We ran r²SCAN on Cs$_{2}$CdFeC$_{6}$N$_{6}$ (No. 225) and found that its 5p-projected electron count per Cs site in the occupied bands is 6.0, its occupied Cs 5p band center relative to the valence band maximum is -7.89 eV, its 4d-projected electron count per Cd site in the occupied bands is 9.9, its occupied Cd 4d band center relative to the valence band maximum is -6.78 eV, its 3d-projected electron count per Fe site in the occupied bands is 6.8 and its occupied Fe 3d band center relative to the valence band maximum is -1.41 eV.
When Cu$_{2}$YBr$_{6}$ (No. 15) is calculated with r2SCAN+U+rVV10, the 4d-projected electron count per Y site in the occupied bands is 1.7, the 3d-projected electron count per Cu site in the occupied bands is 9.7, the occupied Cu 3d band center relative to the valence band maximum is -2.51 eV, the 4p-projected electron count per Br site in the occupied bands is 5.4 and the occupied Br 4p band center relative to the valence band maximum is -2.15 eV.
When C$_{26}$H$_{24}$Cl$_{2}$CoN$_{8}$O$_{10}$S$_{2}$ (No. 2) is calculated with r2SCAN+rVV10, the 2p-projected electron count per N site in the occupied bands is 3.4, the occupied N 2p band center relative to the valence band maximum is -4.77 eV, the 1s-projected electron count per H site in the occupied bands is 0.6, the occupied H 1s band center relative to the valence band maximum is -6.07 eV, the 3p-projected electron count per S site in the occupied bands is 3.7 and the occupied S 3p band center relative to the valence band maximum is -4.53 eV.
When Ni$_{4}$Co$_{5}$ (No. 139) is calculated with r²SCAN, the 3d-projected electron count per Co site in the occupied bands is 7.7, the centre of gravity of the occupied Co 3d states with respect to the Fermi energy is -2.96 eV, the 3d-projected electron count per Ni site in the occupied bands is 8.8 and the centre of gravity of the occupied Ni 3d states with respect to the Fermi energy is -2.31 eV.